1. ScZrTi2Bi2 [I4mm, #107]: r2SCAN average volume of scandium atoms by Bader partitioning 13.1 Å3, average volume of zirconium atoms by Bader partitioning 19.0 Å3, average volume of titanium atoms by Bader partitioning 15.6 Å3, average volume of bismuth atoms by Bader partitioning 34.7 Å3
2. Cs3Pb2Cl7 [I4/mmm, #139]: r²SCAN+rVV10 average volume of cesium atoms by Bader partitioning 41.6 Å3, average volume of lead atoms by Bader partitioning 22.6 Å3, average volume of chlorine atoms by Bader partitioning 36.4 Å3
3. BaBr2F8 [I-4]: r2SCAN average volume of barium atoms by Bader partitioning 23.8 Å3, average volume of bromine atoms by Bader partitioning 18.8 Å3, average volume of fluorine atoms by Bader partitioning 15.3 Å3
4. K2LiU2S6 [C2/m]: r²SCAN+rVV10 average volume of potassium atoms by Bader partitioning 21.7 Å3, average volume of lithium atoms by Bader partitioning 4.2 Å3, average volume of uranium atoms by Bader partitioning 18.9 Å3, average volume of sulfur atoms by Bader partitioning 34.2 Å3
5. La10Sn3Sb3 [P-62m, #189]: r2SCAN average volume of lanthanum atoms by Bader partitioning 29.0 Å3, average volume of tin atoms by Bader partitioning 42.7 Å3, average volume of antimony atoms by Bader partitioning 42.1 Å3
6. hexagonal yttria [P-3m1, #164]: r2SCAN average volume of yttrium atoms by Bader partitioning 12.5 Å3, average volume of oxygen atoms by Bader partitioning 14.2 Å3
7. NbMo [Cmmm, #65]: r2SCAN average volume of niobium atoms by Bader partitioning 15.6 Å3, average volume of molybdenum atoms by Bader partitioning 17.8 Å3
8. Ca7Mg [Fm-3m, #225]: r2SCAN average volume of calcium atoms by Bader partitioning 28.1 Å3, average volume of magnesium atoms by Bader partitioning 64.2 Å3
9. K4IrO4 [C2/m, #12]: r2SCAN average volume of potassium atoms by Bader partitioning 20.0 Å3, average volume of iridium atoms by Bader partitioning 19.6 Å3, average volume of oxygen atoms by Bader partitioning 17.1 Å3
10. Sr2Pb2HoCu3O8 [P4/mmm, #123]: r²SCAN+U average volume of strontium atoms by Bader partitioning 16.4 Å3, average volume of lead atoms by Bader partitioning 22.1 Å3, average volume of holmium atoms by Bader partitioning 12.3 Å3, average volume of copper atoms by Bader partitioning 11.4 Å3, average volume of oxygen atoms by Bader partitioning 13.1 Å3
11. Cs3NbF6 [P-1, #2]: r2SCAN average volume of cesium atoms by Bader partitioning 36.1 Å3, average volume of niobium atoms by Bader partitioning 13.0 Å3, average volume of fluorine atoms by Bader partitioning 17.1 Å3
12. ScZr5Al2 [Pbam, #55]: r2SCAN average volume of scandium atoms by Bader partitioning 13.1 Å3, average volume of zirconium atoms by Bader partitioning 20.6 Å3, average volume of aluminum atoms by Bader partitioning 25.7 Å3
13. Ra3P2S8 [P-3m1]: r²SCAN+rVV10 average volume of radium atoms by Bader partitioning 30.1 Å3, average volume of phosphorus atoms by Bader partitioning 9.6 Å3, average volume of sulfur atoms by Bader partitioning 29.7 Å3
14. RbHg(HF2)F4 [P-1, #2]: r2SCAN average volume of rubidium atoms by Bader partitioning 25.7 Å3, average volume of mercury atoms by Bader partitioning 14.4 Å3, average volume of hydrogen atoms by Bader partitioning 0.8 Å3, average volume of fluorine atoms by Bader partitioning 15.3 Å3
15. Pd4Pt5Cu2 [C2/m, #12]: r2SCAN average volume of palladium atoms by Bader partitioning 14.3 Å3, average volume of platinum atoms by Bader partitioning 16.2 Å3, average volume of copper atoms by Bader partitioning 10.6 Å3
16. Ca2La [Cm, #8]: r2SCAN average volume of calcium atoms by Bader partitioning 26.7 Å3, average volume of lanthanum atoms by Bader partitioning 64.8 Å3
17. Ba2WN3 [P-1, #2]: r2SCAN average volume of barium atoms by Bader partitioning 25.5 Å3, average volume of tungsten atoms by Bader partitioning 13.9 Å3, average volume of nitrogen atoms by Bader partitioning 17.8 Å3
18. Au8Zn2Sn [C2/m, #12]: r2SCAN average volume of gold atoms by Bader partitioning 19.2 Å3, average volume of zinc atoms by Bader partitioning 11.0 Å3, average volume of tin atoms by Bader partitioning 17.6 Å3
19. HgZnTe2 [Pmn21]: r²SCAN+rVV10 average volume of mercury atoms by Bader partitioning 28.8 Å3, average volume of zinc atoms by Bader partitioning 17.3 Å3, average volume of tellurium atoms by Bader partitioning 39.4 Å3
20. Sr2Pt4Sn3Sb [P-4m2, #115]: r2SCAN average volume of strontium atoms by Bader partitioning 19.2 Å3, average volume of platinum atoms by Bader partitioning 27.0 Å3, average volume of tin atoms by Bader partitioning 21.1 Å3, average volume of antimony atoms by Bader partitioning 23.5 Å3
21. C19H16BrNO [P21]: r²SCAN+rVV10 average volume of carbon atoms by Bader partitioning 10.5 Å3, average volume of hydrogen atoms by Bader partitioning 6.2 Å3, average volume of oxygen atoms by Bader partitioning 18.1 Å3, average volume of nitrogen atoms by Bader partitioning 13.7 Å3, average volume of bromine atoms by Bader partitioning 33.8 Å3
22. Hf3AlB8 [P6/mmm]: r2SCAN average volume of hafnium atoms by Bader partitioning 11.5 Å3, average volume of aluminum atoms by Bader partitioning 4.3 Å3, average volume of boron atoms by Bader partitioning 9.5 Å3
23. La3In2Ge [P-3m1]: r2SCAN average volume of lanthanum atoms by Bader partitioning 25.3 Å3, average volume of indium atoms by Bader partitioning 33.0 Å3, average volume of germanium atoms by Bader partitioning 33.4 Å3
24. PtPSe4 [C2/m, #12]: r²SCAN+rVV10 average volume of platinum atoms by Bader partitioning 17.1 Å3, average volume of phosphorus atoms by Bader partitioning 13.7 Å3, average volume of selenium atoms by Bader partitioning 24.5 Å3